tetragonal K10O3I4 in I4/mmm, #139
functional: r²SCAN+rVV10
energy above hull: 0.0 meV/atom
cohesive energy: 2.86 eV/atom
density: 2.99 g/cm³
formation energy with spin-orbit coupling: -1.469 eV/atom

NaPuBr6 in R-3
functional: r²SCAN+rVV10
energy above hull: 74 meV/atom
cohesive energy: 3.08 eV/atom
density: 4.83 g/cm³
formation energy with spin-orbit coupling: -1.399 eV/atom